Computed values

According to HSE06, a Mn dopant on a Ga site complexed with an Al dopant on a Ga site (MnGa–AlGa) in GaN (charge -1, spin 5/2, about C1 symmetry, nucleus: Ga with 4 N at 1.90 to 1.96 Å, 3.2 Å from the atom with the most spin, mean of 2 alike) (remark: the isotropic part lacks core polarization) has an A_iso(⁶⁹Ga) of 8.56 MHz and an anisotropic part (A∥ − a_iso)/2 of the ⁶⁹Ga hyperfine interaction of 0.56 MHz. According to HSE06, a Cr dopant on a B site (CrB) in zincblende BN (charge 0, spin 3/2, about C2v symmetry, nucleus: N with 3 B at 1.49 to 1.53 Å and 1 Cr at 1.81 Å, 1.81 Å from the atom with the most spin, mean of 2 alike) has a smallest-magnitude principal value of the ¹⁴N hyperfine tensor of 0.81 MHz, an intermediate-magnitude principal value of the ¹⁴N hyperfine tensor of -2.09 MHz, a ¹⁴N HFC tensor principal value of greatest magnitude of -2.92 MHz and a core contribution to A_iso(¹⁴N) of -0.43 MHz. At the LAK on r2SCAN geometries level, an In atom (neighbours O at 2.08, 2.09, 2.12 and 2.35 Å; H at 1.91 Å; nearest metal Zn at 3.03 Å; 1.91 Å from the defect) at an O vacancy holding one H (charge 0; as H on metal; the missing O was bonded to 1 In and 2 Zn; nearest metals Zn at 1.6 Å, In at 2.1 Å, Zn at 2.3 Å, In at 2.9 Å and Zn at 3.4 Å) in amorphous InZnO_x (In/Zn = 1/1) (remark: a learned potential made the glass; this form is never the stable one in HSE06) shows an atomic s spin population ρ_s in the PAW sphere of 0.006 electrons, an atomic p spin population (PAW sphere) of 0.010 electrons and a spin-up minus spin-down d occupation in the atom's PAW sphere of 0.002 electrons. At the HISS level, a Bi dopant on a Si site (BiSi) in Si2N2O (Cmc2_1) (overall spin moment 1 μB when the defect charge is 0, 0 μB when it is -1) shows an offset ΔQ of the potential energy curve minima for charge states 0 and -1 of 4.61 amu^½ Å and a maximum atomic displacement between charge states 0 and -1 of 0.47 Å. According to rev-vdW-DF2, the reaction Co(iPr-amd)2* → Co(iPr-amd)* + iPr-amd* on Co/Si-terminated CoSi(100) precovered with 14.1 Si per nm² (1.56 nm² cell, iPr-amd: N,N'-diisopropylacetamidinate) (remark: this method missed its lab check on clean surfaces' barriers; the barrier may be far too high, as the path may not begin at the reactant's lowest pose; the path may rise further; only an estimate, as no saddle converged) has an activation energy (E_a) relative to the adsorbed reactant state of 0.60 eV and an apparent activation energy relative to the gas-phase reactant of -1.66 eV. At the HSE06 on r2SCAN geometries level, a Zn atom (neighbours O at 1.90, 1.98 and 2.01 Å; nearest metal Zn at 2.72 Å; 1.9 Å from the defect) with the most spin in its sphere at an O vacancy with one H 4.0 Å away (charge 0; as H on metal; the missing O was bonded to 4 Zn; the metals nearest to the vacant site are Zn at 1.7 Å, Zn at 1.9 Å, Zn at 2.0 Å, In at 2.5 Å and Zn at 3.2 Å) in amorphous In-Ga-Zn oxide (In:Ga:Zn = 5:1:6) (remark: not checked against measurements; a learned potential made the glass; it may ionize in a larger cell; the isotropic part lacks core polarization; this form is never the stable one in HSE06) shows an isotropic ⁶⁷Zn hyperfine coupling constant of 261 MHz, a principal ⁶⁷Zn hyperfine coupling constant of smallest magnitude of 250 MHz, a ⁶⁷Zn HFC tensor principal value of intermediate magnitude of 251 MHz and a ⁶⁷Zn hyperfine tensor eigenvalue of greatest magnitude of 281 MHz. At the r2SCAN on HSE06 geometries level, a N dopant on an O site complexed with a Mg dopant on a Ga site (NO–MgGa) in beta-Ga2O3 (C2/m) (charge +3, spin 1/2, on the O site with 3 Ga at a mean 1.91 Å and the Ga site with 6 O at a mean 2.00 Å, about C1 symmetry, nucleus: O with 1 N at 1.34 Å and 2 Ga at 2.03 to 2.25 Å, 1.34 Å from the atom with the most spin) shows an e²qQ/h for ¹⁷O of -11.5 MHz and a Voronoi spin population of the atom of 0.141 electrons. At the ωB97X-D3(BJ) level, the gas-phase protolysis Ni(CH2CHCH2)Cp + (CH3)3CNH2 → Ni((CH3)3CNH)Cp + CH3CHCH2 shows a molar activation entropy from infinitely separated reactants along the singlet reaction path at 1 bar and 298 K of -190.3 J/(mol K) and a ZPE contribution to ΔH‡ relative to the separated reactants on the singlet surface of -7.4 kJ mol⁻¹. At the DD-PBE0 on HSE06 geometries level, a Ca dopant on a Sn site (CaSn) in tetragonal rutile SnO2 (charge -1, spin 1/2, about Cs symmetry, nucleus: O with 3 Sn at 2.07 to 2.10 Å, 2.84 Å from the atom with the most spin, mean of 2 alike) shows an isotropic part of the ¹⁷O hyperfine tensor of -2.47 MHz, an anisotropic part b of the ¹⁷O hyperfine interaction (A∥ = a_iso + 2b) of -4.21 MHz, an e²qQ/h for ¹⁷O of 6.34 MHz and a Voronoi spin population of the atom of 0.021 electrons. At the HISS level, the H-decorated V_O near the interface of SiO2 on Si0.75Ge0.25(001) strained to match Si (1.8 Å from interface 1 on the amorphous SiO2 side) (remark: one site in one model; not checked against measurements) shows a H binding energy E_b (free-atom reference, E_F at the Si0.75Ge0.25 VBM, positive = bound) of 2.31 eV. According to r2SCAN+rVV10, the reaction La-O + H2O → La-OH + H-O of one molecule with one La-O bond in amorphous La2O3 (at one 2.34 Å bond picked as typical, with the attacked La bonded to 7 O, and the leaving O to 4 La at angles of 96°, 102° and 102° to the bond, at the transition state) (remark: a learned potential made the glass; other bonds change too; the attacked bond doesn't fully break) has a net charge on the attacked La by Bader partitioning of 2.09 e, a leaving O Bader charge of -1.39 e, a net atomic charge of the molecule's O from Bader analysis of -1.33 e and a net Bader charge on the transferring H of 0.62 e. At the PBEsol on HSE06 geometries level, the H interstitial complexed with a Ta dopant on a Hf site (H_i–Ta_Hf) in m-HfO2 (charge +1, spin 1/2, about C1 symmetry, nucleus: Hf with 7 O at 2.04 to 2.24 Å, 3.53 Å from the atom with the most spin) (remark: hardly checked against measurements for such a metal; this charge is never the stable one; the isotropic part lacks core polarization) shows an isotropic component of the ¹⁷⁷Hf hyperfine tensor of 13.6 MHz and a ¹⁷⁷Hf anisotropic hyperfine parameter b (A∥ = a + 2b) of -0.47 MHz. At the r2SCAN+rVV10 on r2SCAN geometries level, one impact of a neutral 50 eV Xe atom on Si(100)-(2×1), with one Cl on each dimer atom (incident along the normal, aimed at a point 0.1 Å from the highest Si atom, on a line that passes 0.75 Å from Cl 1.9 Å above the top and 0.10 Å from Si at the top, slab at 0 K, at the moment of the greatest force on the projectile) (remark: not checked against measurements; one trajectory, not a mean) shows a potential energy change ΔE_pot from the resting slab and far-off projectile of 11.20 eV. According to r2SCAN+rVV10, a free-standing (10-10) film of 12 cation layers cut from α (corundum, R-3c) Al2O3 (indexed on a 4.8 × 4.8 × 13.0 Å cell, with 2 × (O replaced by 2 F) on each face per 62 Å² cell) (remark: not checked against measurements) has an average bond length of 2-fold coordinated surface F of 1.85 Å, an average Bader charge on surface F atoms bonded to 2 cations of -0.88 e, an average bond length of 2-fold coordinated surface O of 1.74 Å, an average Bader charge on surface O atoms bonded to 2 cations of -1.62 e, an average bond length of 3-fold coordinated surface O of 1.83 Å and an average Bader charge on surface O atoms bonded to 3 cations of -1.64 e. According to r²SCAN, a Ga atom (bonded to 4 O; 1.78 Å from the defect) at an O vacancy (charge +2; the missing O was bonded to 3 Ga; nearest metals Ga at 1.8 Å, Ga at 1.8 Å, Ga at 2.3 Å, Zn at 3.3 Å and Zn at 3.4 Å) in amorphous GaZnO_x (Ga/Zn = 1/1) (remark: such values missed their lab check; a learned potential made the glass; includes a lasting rearrangement of the glass) has a ⁷¹Ga NMR quadrupolar coupling parameter C_Q of 10.1 MHz and an asymmetry η_Q of the quadrupole coupling tensor of 0.79. According to RPBE//rev-vdW-DF2, the reaction Ir(acac)* → Ir(CH3C(O)CHC(CH2)O)* + H* on Ir(100) (acac: acetylacetonate) (remark: this method puts whole depositions too far uphill) has a surface reaction energy ΔE, each adsorbate in its own cell of -0.40 eV. At the r2SCAN with a full core hole level, an O atom (neighbours In at 2.05 Å (which has 5 O), In at 2.08 Å (6 O), In at 2.13 Å (6 O)) in amorphous In-Ga-Zn oxide (In:Ga:Zn = 2:3:1) (defect-free, quenched sample 5, 1 eV broadening, energy scale calibrated to ZnO's measured peak) (remark: such values missed their lab check; a learned potential made the glass) shows an O K-edge absorption onset at a cross section of 0.25 Mb of 531.22 eV, an O K-edge XAS intensity-weighted average energy (IWAE, 528–548 eV) of 538.29 eV, a location of the 1st of 3 maxima in the O K-edge absorption cross-section of 532.6 eV, an energy of the 2nd of 3 peaks in the O K-edge XANES of 537.2 eV and a photon energy at the 3rd of 3 O K-edge absorption maxima of 542.7 eV. According to r2SCAN+rVV10, one NH3 molecule in a-SiOₓ (x = 1.5, Si44O66 model) (guest stationary in the most stable position of one cell, its centre 2.45 Å from the nearest atom of the empty glass, nearest guest–host pair N–Si at 2.10 Å) (remark: the glass is a bond-switching model) has an ω_harm of the guest (highest mode, fixed host) of 3530 1/cm, a 2nd highest harmonic frequency of the guest (host atoms fixed) of 3490 1/cm, a 3rd highest harmonic frequency from the guest-only partial Hessian of 3390 1/cm, a 4th highest harmonic normal-mode frequency of the gas species with the glass network fixed of 1630 1/cm, a 5th highest harmonic normal-mode frequency of the gas species with the glass network fixed of 1610 1/cm and a 6th highest harmonic normal-mode frequency of the gas species with the glass network fixed of 1260 1/cm. According to r2SCAN ΔSCF on r2SCAN+rVV10 geometries, a Ta atom (in Cl3Ta; bonded to 3 Cl, and to 3 N of the surface) of the adsorbed product of the step N-TaCl4* + H → N-TaCl3* + HCl (earlier: TaCl5 binds at N-H and loses Cl as HCl) on θ-TaN(0001), with a full layer of NH in the places of the next N (adsorbed at a surface density of 1.12 × 10¹⁴ per cm²) (remark: its lab check passed, but had no case like this; an idealized termination; the program warned about the relaxation's electronic state; the slab is probably too thin, so it may be 0.4 eV off; the product may have lower forms; less sure for a transition metal in a compound) has an E_B(Ta 4f7/2) − E_B(substrate Ta 4f7/2) of 0.95 eV, a Ta 4f7/2 core-level shift excluding final-state screening, relative to the same line of the substrate of 1.07 eV and a Ta 4f7/2 XPS shift due to final-state effects, measured from the substrate's own peak of -0.12 eV. According to r²SCAN, CuZn (Pm-3m) (pure shear stress on the (112) plane in the [-1-11] direction) has an interatomic distance of the Cu-Cu neighbours stretched most by the load at 0% strain in shear of 2.919 Å, an interatomic distance of the Cu-Cu neighbours stretched most by the load at 1.4% strain in shear of 2.947 Å, an interatomic distance of the Cu-Cu neighbours stretched most by the load at 3.5% strain in shear of 2.989 Å, an interatomic distance of the Cu-Cu neighbours stretched most by the load at 4.4% strain in shear of 3.006 Å, an interatomic distance of the Cu-Cu neighbours stretched most by the load at 5.2% strain in shear of 3.023 Å and an interatomic distance of the Cu-Cu neighbours stretched most by the load at 5.7% strain in shear of 3.033 Å. According to transition-state theory on RPBE//r2SCAN+rVV10, the reaction N2H4 → NHNH2* + H* (dissociative adsorption) on (2×1)-O/W(110) with 1/2 ML of O at 3-fold sites (surface supercell of 1.13 nm²) (remark: r2SCAN+rVV10 missed its lab check on barriers) has a log10 k_ads→TS (k in s⁻¹) at 100 °C of 7.7, a log10 k_ads→TS (k in s⁻¹) at 200 °C of 8.8, a log10 k_ads→TS (k in s⁻¹) at 300 °C of 9.6 and a log10 k_ads→TS (k in s⁻¹) at 400 °C of 10.1. According to spin-polarized r2SCAN+rVV10 on geometries relaxed without spin, a shorted capacitor of polar (Pca21) Hf0.5Zr0.5O2 (001) between Ti-ended TiN(111) electrodes (8 cation planes thick, ordered alloy, rock-salt TiN strained to fit the film, abrupt single-domain model, polarization counted from cubic fluorite, with Ta in place of the metal of the electrode's first plane at its top interface, at the bottom electrode) (remark: the same calculation in r2SCAN+rVV10 missed its lab check; includes any change in the interface's bonding) has a ΔΦ_B for electrons (P away from electrode − P toward electrode) of 0.53 eV. According to r²SCAN, an extra P atom in amorphous Ru80P20 (relaxed from the largest voids, mean over sites) (remark: a learned potential made the glass) has a QTAIM charge of P at the saddle point of the hop with the smallest migration barrier of -0.11 e, a V_Bader(P) at the lowest-barrier saddle point of 12.0 Å³, a local magnetic moment of P at the transition state of the lowest-barrier jump of 0 Bohr magnetons and a nearest-neighbour distance of P at the saddle point of the lowest-barrier hop of 2.25 Å. At the r2SCAN with semicore states level, an O atom (bonded to 3 In and 1 Zn at 1.93 to 2.31 Å) in amorphous InZnO_x (In/Zn = 5/1) (pristine, quenched model 7) (remark: such values missed their lab check; a learned potential made the glass) shows a NQCC C_Q for ¹⁷O of 1.28 MHz.